## amorphous mixed oxide of indium, gallium and zinc in the atomic proportions 1:4:1, O atom (bonded to 2 In and 1 Ga at 1.85 to 2.14 Å), defect-free, quenched sample 5
r2SCAN results
remark: such values missed their lab check; a learned potential made the glass; the sign means little, as η is near 1
¹⁷O quadrupolar coupling constant C_Q: 5.24 MHz
asymmetry parameter η of the electric field gradient tensor: 0.96

## a-In-Zn-O (cation ratio In:Zn = 1:1), O atom (bonded to 4 In; 3.17 Å from the defect) at an O vacancy holding one H (charge +1; as H on metal; the missing O was bonded to 3 In and 1 Zn; nearest metals Zn at 1.8 Å, In at 2.2 Å, In at 2.3 Å, In at 2.8 Å and In at 2.9 Å)
LAK on r2SCAN geometries results
remark: such values missed their lab check; a learned potential made the glass
¹⁷O quadrupolar coupling constant C_Q: -3.34 MHz

## amorphous mixed oxide of indium, gallium and zinc in the atomic proportions 1:1:4, O atom (neighbours Zn at 1.99 Å (which has 4 O), In at 2.14 Å (6 O), In at 2.21 Å (5 O), In at 2.44 Å (6 O); 2.55 Å from the defect) at an O vacancy holding one H (charge -1; as H on metal; the missing O was bonded to 1 In and 2 Zn; nearest metals Zn at 1.6 Å, Zn at 1.8 Å, In at 1.8 Å, In at 2.8 Å and Zn at 2.8 Å)
r2SCAN results
remark: such values missed their lab check; a learned potential made the glass; metals trap two of the electrons, and in HSE06 such forms are almost never as stable as charge +1
¹⁷O quadrupolar coupling constant C_Q: 1.43 MHz
asymmetry parameter η of the electric field gradient tensor: 0.42

## amorphous mixed oxide of indium, gallium and zinc in the atomic proportions 5:1:3, O atom (neighbours Zn at 1.92 Å (which has 3 O), In at 2.08 Å (5 O), In at 2.15 Å (5 O), In at 2.57 Å (5 O); 2.55 Å from the defect) at an O vacancy holding one H (charge -1; as H on metal; the missing O was bonded to 4 In; nearest metals In at 1.7 Å, In at 1.8 Å, In at 2.2 Å, In at 2.4 Å and Zn at 3.2 Å)
HSE06 on r2SCAN geometries results
remark: such values missed their lab check; a learned potential made the glass; it may ionize in a larger cell; metals trap two of the electrons, and in HSE06 such forms are almost never as stable as charge +1
¹⁷O quadrupolar coupling constant C_Q: 2.72 MHz
asymmetry parameter η of the electric field gradient tensor: 0.19

## amorphous In-Zn oxide (In:Zn = 5:1), O atom (bonded to 4 In at 2.15 to 2.32 Å), defect-free, quenched sample 6
HSE06 on r2SCAN geometries results
remark: such values missed their lab check; a learned potential made the glass
¹⁷O quadrupolar coupling constant C_Q: 1.83 MHz

## amorphous In-Ga-Zn oxide (In:Ga:Zn = 1:2:1), O atom (bonded to 2 Ga and 1 Zn; 3.40 Å from the defect) at interstitial H (charge -1; as a hydroxyl; nearest metals Ga at 2.4 Å, Zn at 2.6 Å, In at 3.0 Å, Ga at 3.1 Å and Ga at 3.5 Å)
HSE06 on r2SCAN geometries results
remark: such values missed their lab check; a learned potential made the glass; it may ionize in a larger cell; metals trap two of the electrons, and in HSE06 such forms are almost never as stable as charge +1; the sign means little, as η is near 1
¹⁷O quadrupolar coupling constant C_Q: -5.35 MHz

## amorphous mixed oxide of indium, gallium and zinc in the atomic proportions 3:2:1, O atom (bonded to 1 Ga and 2 Zn at 1.84 to 1.92 Å), defect-free, quenched sample 4
r2SCAN results
remark: such values missed their lab check; a learned potential made the glass
¹⁷O quadrupolar coupling constant C_Q: 5.30 MHz
asymmetry parameter η of the electric field gradient tensor: 0.34

## a-In-Zn-O (cation ratio In:Zn = 1:5), O atom (bonded to 1 In and 3 Zn at 1.93 to 2.23 Å), defect-free, quenched sample 4
r2SCAN results
remark: such values missed their lab check; a learned potential made the glass; the sign means little, as η is near 1
¹⁷O quadrupolar coupling constant C_Q: -2.42 MHz
asymmetry parameter η of the electric field gradient tensor: 0.98

## a-In-Ga-O (cation ratio In:Ga = 2:1), O atom (bonded to 3 In and 1 Ga; 3.14 Å from the defect) at interstitial H (charge -1; as a hydroxyl; nearest metals In at 2.5 Å, Ga at 2.6 Å, In at 2.6 Å, In at 2.7 Å and In at 3.3 Å)
HSE06 on r2SCAN geometries results
remark: such values missed their lab check; a learned potential made the glass; metals trap two of the electrons, and in HSE06 such forms are almost never as stable as charge +1
¹⁷O quadrupolar coupling constant C_Q: -1.60 MHz

## amorphous mixed oxide of indium, gallium and zinc in the atomic proportions 2:3:1, O atom (bonded to 1 In and 2 Ga; 2.59 Å from the defect) at an O vacancy holding two H (charge 0; as two H on metals; the missing O was bonded to 1 In and 2 Ga; nearest metals Ga at 1.8 Å, In at 2.2 Å, Ga at 2.4 Å, Ga at 3.4 Å and Ga at 3.8 Å)
LAK on r2SCAN geometries results
remark: such values missed their lab check; a learned potential made the glass
¹⁷O quadrupolar coupling constant C_Q: 4.60 MHz

## a-Ga-Zn-O (cation ratio Ga:Zn = 1:1), O atom (bonded to 1 Ga and 2 Zn; 3.24 Å from the defect) at an O vacancy holding one H (charge +1; as H on metal; the missing O was bonded to 1 Ga and 3 Zn; nearest metals Ga at 1.9 Å, Zn at 2.1 Å, Zn at 2.7 Å, Ga at 2.8 Å and Zn at 3.1 Å)
LAK on r2SCAN geometries results
remark: such values missed their lab check; a learned potential made the glass
¹⁷O quadrupolar coupling constant C_Q: 5.11 MHz

## a-Ga-Zn-O (cation ratio Ga:Zn = 5:1), O atom (bonded to 2 Ga; 3.97 Å from the defect) at an O vacancy (charge 0; the missing O was bonded to 3 Ga; nearest metals Ga at 1.5 Å, Ga at 1.6 Å, Ga at 2.8 Å, Ga at 3.1 Å and Ga at 3.7 Å)
HSE06 on r2SCAN geometries results
remark: such values missed their lab check; a learned potential made the glass
¹⁷O quadrupolar coupling constant C_Q: 5.77 MHz

## a-In-Zn-O (cation ratio In:Zn = 2:1), O atom (bonded to 4 In; 3.55 Å from the defect) at two interstitial H from a split H2 (charge 0; as one H on metal and a hydroxyl; the metals nearest to either H are Zn at 1.6 Å, Zn at 2.4 Å, In at 2.5 Å, Zn at 2.6 Å and In at 2.7 Å)
r2SCAN results
remark: such values missed their lab check; a learned potential made the glass
¹⁷O quadrupolar coupling constant C_Q: 3.34 MHz
asymmetry parameter η of the electric field gradient tensor: 0.58

## a-In-Zn-O (cation ratio In:Zn = 1:2), O atom (bonded to 1 In and 3 Zn; 2.34 Å from the defect) at an O vacancy holding one H (charge +1; as H on metal; the missing O was bonded to 5 Zn; nearest metals Zn at 1.9 Å, Zn at 2.0 Å, Zn at 2.1 Å, Zn at 2.4 Å and Zn at 2.5 Å)
r2SCAN results
remark: such values missed their lab check; a learned potential made the glass
¹⁷O quadrupolar coupling constant C_Q: 3.19 MHz
asymmetry parameter η of the electric field gradient tensor: 0.84

## amorphous InGaZnO4 quenched at 3 K/ps, O atom (bonded to 3 Ga; 2.21 Å from the defect) at an O vacancy with one H 3.7 Å away (charge -1; as H on metal; the missing O was bonded to 1 In, 1 Ga and 2 Zn; the metals nearest to the vacant site are Ga at 1.2 Å, Ga at 1.7 Å, Ga at 2.8 Å, Zn at 3.0 Å and In at 3.3 Å)
LAK on r2SCAN geometries results
remark: such values missed their lab check; a learned potential made the glass; it may ionize in a larger cell; metals trap two of the electrons, and in HSE06 such forms are almost never as stable as charge +1
¹⁷O quadrupolar coupling constant C_Q: 5.40 MHz

## a-In-Ga-O (cation ratio In:Ga = 1:2), O atom (bonded to 1 In and 2 Ga; 3.61 Å from the defect) (the lower in coupling of 2 such) at an O vacancy with one H 2.7 Å away (charge -1; as H on metal; the missing O was bonded to 1 In and 2 Ga; the metals nearest to the vacant site are Ga at 0.8 Å, In at 2.3 Å, Ga at 2.8 Å, Ga at 3.2 Å and Ga at 3.5 Å)
LAK on r2SCAN geometries results
remark: such values missed their lab check; a learned potential made the glass; metals trap two of the electrons, and in HSE06 such forms are almost never as stable as charge +1
¹⁷O quadrupolar coupling constant C_Q: -2.09 MHz